{"compound": "subsurface hydrogen occupying an interstitial position in Ru(10-10)", "system": "energetically most favourable site 2.15–4.3 Å into the slab, at 1.4 H atoms per square nanometre", "method": "rev-vdW-DF2", "vibrational frequency of H in the fixed host (lowest of three modes) [cm⁻¹]": 807, "vibrational frequency of H in the fixed host (middle of three modes) [cm⁻¹]": 929, "vibrational frequency of H in the fixed host (highest of three modes) [cm⁻¹]": 948}